Computed values

non-crystalline IGO (In:Ga = 61:39)
functional: r2SCAN+rVV10
remark: a learned potential made the glass
mass per unit volume: 6.339 g/cc
modulus of elasticity in tension: 118 GPa
mean coordination of the cations: 5.27
mean bond length ⟨d⟩: 2.068 Å
formation energy: -1.87 eV atom⁻¹